[Boltzmann equation in PET-OMat, on a structure that the potential relaxed and DFT didn't] Ba6Mn5O15 in R32, temperature: 300: relative weight of the Wigner coherence term in κ_lat at room temperature (BTE with an ML interatomic potential) = 41.00 %, Γ_4ph/Γ_total of heat-carrying modes (300 K, BTE, ML potential) = 4.0 %, phonon mean free path at 50% cumulative lattice thermal conductivity at room temperature (BTE, machine-learning potential) = 9.9 nm, 300 K lattice thermal conductivity (LTC) along a from the Peierls–Boltzmann equation using a machine-learned potential = 0.88 W/m-K, κ_ph,b (300 K, MLIP + BTE) = 0.88 W/m-K, lattice thermal conductivity along [001] at room temperature obtained by solving the BTE with MLIP force constants = 1.89 W/m-K
[Boltzmann equation in PET-MAD, on a structure that the potential relaxed and DFT didn't] indium rhodium sulfide InRh₃S₆ in I4₁/amd, temperature: 300: relative weight of the Wigner coherence term in κ_lat at room temperature (BTE with an ML interatomic potential) = 3.27 %, Γ_4ph/Γ_total of heat-carrying modes (300 K, BTE, ML potential) = 3.1 %, phonon mean free path at 50% cumulative lattice thermal conductivity at room temperature (BTE, machine-learning potential) = 103.2 nm, 300 K lattice thermal conductivity (LTC) along a from the Peierls–Boltzmann equation using a machine-learned potential = 10.22 W/m-K, κ_ph,b (300 K, MLIP + BTE) = 10.22 W/m-K, lattice thermal conductivity along [001] at room temperature obtained by solving the BTE with MLIP force constants = 7.47 W/m-K